Calculated properties

| crystal | space group | case | functional | remark | result |
|---|---|---|---|---|---|
| Mg6ZnO7 | R-3m | +1% axial strain in the [11-20] direction | MS2 | - | computed minimum direct energy gap 3.716 eV |
| ScNbO4 (scandium niobate) | P-4m2 | - | r²SCAN+D3(BJ)-ATM | - | lowest ω_opt(Γ) (< 0 if imaginary) -149.8 cm⁻¹ |
| demicheleite-(I) (bismuth sulfoiodide) | - | uniaxial strain ∥ [100]: -4.5%, transverse dimensions constant | rev-vdW-DF2 | - | harmonic average of the effective mass of holes over crystal directions 0.995 mₑ; strain-induced change in total energy 8.664 meV/atom; uniaxial stress (tension positive) -2.122 GPa |
| W3MoO12 | P4mm | (001)-plane biaxial strain: +1.5% | PBEsol | doubtful | strain-induced change in total energy 8.544 meV/atom |
| Ta2NbCN2 | P3m1 | - | LDA | doubtful: it includes the strain energy of another functional's geometry | formation enthalpy -1.17 eV/atom |
| Al2AsSb | Pmn21 | -1.5% uniaxial strain along [010] | PBEsol | without LO-TO splitting | highest-frequency Γ mode without LO–TO splitting 363 cm⁻¹ |
| TiPd4Te6Se4 | P3m1 | - | rev-vdW-DF2 | - | average volume per atom 23.3 Å3/atom |
| TaWC | P3m1 | cell parameters taken from HfWC | revPBE | - | density of states within about 0.2 eV of the Fermi energy 0.362 states/eV per atom; average Fermi velocity 6.542 10⁵ m/s |